Computed values

formula & symmetry & case & method & remark & result \\
\hline
β-Ga2O3 & C2/m & Te on O's site, on the O site with 3 Ga neighbours at a mean 1.91 Å, net spin 0 μB at charge +6 and 1 μB at charge +5, in a metastable form at charge +6 & r2SCAN meta-GGA & it has rearranged away from the named sites; the same atoms are lower as another defect; one charge is never the lowest (negative U); an unsure charge correction; the host also self-traps holes; such energies were too low in their lab check & Franck-Condon photoionization energy for hole release from charge +6 2.05 eV \\
IGZO & P2/m & V_O center, ordered-cation cell, O site, neighbours 3 In + 1 Zn, d_avg = 2.12 Å, M = 0 μB (q = +2), M = 1 μB (q = +1), metastable at q = +2 & HSE06 hybrid DFT & one charge is never the lowest (negative U); such energies were too low in their lab check & Franck-Condon photoionization energy for electron release from charge +1 1.41 eV; Eem for hole capture at q = +1 (vertical, if radiative) 1.61 eV \\
HfO2 & Pca21 & Ta on Hf's site, net spin 1 μB at charge -2 and 0 μB at charge -3, in a metastable form at charge -3 & DD-r2SCAN & one charge is never the lowest (negative U); such values missed their lab check & Franck-Condon photoionization energy for electron release from charge -3 2.34 eV; Eem for hole capture at q = -3 (vertical, if radiative) 4.53 eV \\
4H-silicon carbide & P6₃mc & Siᵢ center, spin magnetic moments of 0 and 1 μB in charge states +4 and +3, respectively, metastable in charge state +3 & r2SCAN meta-GGA & one charge is never the lowest (negative U); an unsure charge correction; such energies were too low in their lab check & Franck-Condon photoionization energy for electron release from charge +3 1.60 eV; Eem for hole capture at q = +3 (vertical, if radiative) 1.01 eV \\
monoclinic zirconia & P2₁/c & Hᵢ center, spin magnetic moments of 1 and 0 μB in charge states 0 and -1, respectively, metastable in charge state -1 & HISS & one charge is never the lowest (negative U); a lower electronic state was found; such values missed their lab check & Franck-Condon photoionization energy for electron release from charge -1 0.88 eV \\
beta-Si3N4 & P63/m & interstitial Si, net spin 1 μB at charge -3 and 0 μB at charge -4, in a metastable form at charge -3 & HSE06 hybrid DFT & an unsure charge correction; such energies were too low in their lab check & Franck-Condon photoionization energy for electron release from charge -4 1.86 eV; Eem for hole capture at q = -4 (vertical, if radiative) 3.91 eV \\
α-quartz SiO2 & P3221 & Hg on Si's site, net spin 0 μB at charge 0 and 1 μB at charge -1, in a metastable form at charge -1 & HSE06 hybrid DFT & a lower electronic state was found; such energies were too low in their lab check & Franck-Condon photoionization energy for electron release from charge -1 6.71 eV; Eem for hole capture at q = -1 (vertical, if radiative) 1.12 eV \\
alpha-Al2O3 & R-3c & Cr on Al's site, net spin 4 μB at charge -1 and 5 μB at charge -2 & HSE06 hybrid DFT & such energies were too low in their lab check & Franck-Condon photoionization energy for electron release from charge -2 2.19 eV; Eem for hole capture at q = -2 (vertical, if radiative) 5.92 eV \\